Simulation summary

ωB97M-V//ωB97X-D3(BJ) run on the gas-phase abstraction SiF4 + CH3 → SiF3 + CH3F finished: Eckart tunnelling correction κ for the highest-energy TS at 100 °C = 1.9, Eckart tunnelling correction κ for the highest-energy TS at 200 °C = 1.5, Eckart tunnelling correction κ for the highest-energy TS at 300 °C = 1.3, Eckart tunnelling correction κ for the highest-energy TS at 400 °C = 1.2
ωB97M-V//ωB97X-D3(BJ) run on gas-phase ligand-exchange reaction MoO₂Br₂ + SiH₂Cl₂ → MoO₂BrCl + SiH₂BrCl finished: Eckart tunnelling correction κ for the highest-energy TS at 100 °C = 1, Eckart tunnelling correction κ for the highest-energy TS at 200 °C = 1, Eckart tunnelling correction κ for the highest-energy TS at 300 °C = 1, Eckart tunnelling correction κ for the highest-energy TS at 400 °C = 1
ωB97M-V//ωB97X-D3(BJ) run on protolytic elimination of H₂ from SiH(CH₃)₃ + CH₃OH to form Si(CH₃)₃(OCH₃) in the gas phase finished: Eckart tunnelling correction κ for the highest-energy TS at 100 °C = 1.7, Eckart tunnelling correction κ for the highest-energy TS at 200 °C = 1.4, Eckart tunnelling correction κ for the highest-energy TS at 300 °C = 1.2, Eckart tunnelling correction κ for the highest-energy TS at 400 °C = 1.2
ωB97M-V//ωB97X-D3(BJ) run on abstraction reaction NbCl₅ + CH₃ → NbCl₄ + CH₃Cl in the gas phase finished: Eckart tunnelling correction κ for the highest-energy TS at 100 °C = 1.2, Eckart tunnelling correction κ for the highest-energy TS at 200 °C = 1.1, Eckart tunnelling correction κ for the highest-energy TS at 300 °C = 1.1, Eckart tunnelling correction κ for the highest-energy TS at 400 °C = 1.1
ωB97M-V//ωB97X-D3(BJ) run on gas-phase ligand-exchange reaction NbF₅ + SiH₂Cl₂ → NbHF₄ + SiHCl₂F finished: Eckart tunnelling correction κ for the highest-energy TS at 100 °C = 1, Eckart tunnelling correction κ for the highest-energy TS at 200 °C = 1, Eckart tunnelling correction κ for the highest-energy TS at 300 °C = 1, Eckart tunnelling correction κ for the highest-energy TS at 400 °C = 1
ωB97M-V//ωB97X-D3(BJ) run on protolytic elimination of HF from MoO₂F₂ + N₂H₄ to form MoO₂(NH₂NH)F in the gas phase finished: Eckart tunnelling correction κ for the highest-energy TS at 100 °C = 1, Eckart tunnelling correction κ for the highest-energy TS at 200 °C = 1, Eckart tunnelling correction κ for the highest-energy TS at 300 °C = 1, Eckart tunnelling correction κ for the highest-energy TS at 400 °C = 1
ωB97M-V//ωB97X-D3(BJ) run on the gas-phase ligand exchange IrH(CO)4 + SiH2Cl2 → IrCl(CO)4 + SiH3Cl finished: Eckart tunnelling correction κ for the highest-energy TS at 100 °C = 1, Eckart tunnelling correction κ for the highest-energy TS at 200 °C = 1, Eckart tunnelling correction κ for the highest-energy TS at 300 °C = 1, Eckart tunnelling correction κ for the highest-energy TS at 400 °C = 1
ωB97M-V//ωB97X-D3(BJ) run on gas-phase protolytic ligand exchange between TaCl₅ and CH₃CH(CH₃)OH forming Ta(CH₃CH(CH₃)O)Cl₄ and HCl finished: Eckart tunnelling correction κ for the highest-energy TS at 100 °C = 1, Eckart tunnelling correction κ for the highest-energy TS at 200 °C = 1, Eckart tunnelling correction κ for the highest-energy TS at 300 °C = 1, Eckart tunnelling correction κ for the highest-energy TS at 400 °C = 1
ωB97M-V//ωB97X-D3(BJ) run on gas-phase ligand exchange Pt(MeCp)(CH3)3 + SiH2Cl2 → PtH(MeCp)(CH3)2 + SiHCl2CH3 finished: Eckart tunnelling correction κ for the highest-energy TS at 100 °C = 1, Eckart tunnelling correction κ for the highest-energy TS at 200 °C = 1, Eckart tunnelling correction κ for the highest-energy TS at 300 °C = 1, Eckart tunnelling correction κ for the highest-energy TS at 400 °C = 1
ωB97M-V//ωB97X-D3(BJ) run on gas-phase reaction HCl + Si(CH3)(OSiH3)3 → CH4 + SiCl(OSiH3)3, second reactant: a molecular model of a methyl; surface modeled: a low-k organosilicate finished: Eckart tunnelling correction κ for the highest-energy TS at 100 °C = 1, Eckart tunnelling correction κ for the highest-energy TS at 200 °C = 1, Eckart tunnelling correction κ for the highest-energy TS at 300 °C = 1, Eckart tunnelling correction κ for the highest-energy TS at 400 °C = 1
ωB97M-V//ωB97X-D3(BJ) run on gas-phase abstraction Rh(Me-amd)(CO)2 + OH → Rh(CH3NC(CH2)NCH3)(CO)2 + H2O, Me-amd: N,N'-dimethylacetamidinate finished: Eckart tunnelling correction κ for the highest-energy TS at 100 °C = 1, Eckart tunnelling correction κ for the highest-energy TS at 200 °C = 1, Eckart tunnelling correction κ for the highest-energy TS at 300 °C = 1, Eckart tunnelling correction κ for the highest-energy TS at 400 °C = 1
ωB97M-V//ωB97X-D3(BJ) run on gas-phase N₂H₄ oxidative addition at (TMM)Ru(CO)₂ forming (TMM)Ru(NH₂)₂(CO)₂, tmm: trimethylenemethane (remark: spin-contaminated) finished: κ_Eck at 100 °C for the highest TS along the path on the singlet PES = 2, κ_Eck at 200 °C for the highest TS along the path on the singlet PES = 1.5, κ_Eck at 300 °C for the highest TS along the path on the singlet PES = 1.3, κ_Eck at 400 °C for the highest TS along the path on the singlet PES = 1.2